Calculated properties

With DFT (r2SCAN), we obtain for vacancy-mediated gallium diffusion in ScAl (space group Pm-3m, cubic) (starting from Ga on Sc's site and a vacancy of Sc, whose lowest pair has Ga moved to Al's site) (remark: not checked against measurements; the host rearranges differently round the pair and the lone vacancy) a solute–vacancy binding energy (positive = attractive) of 0.44 eV.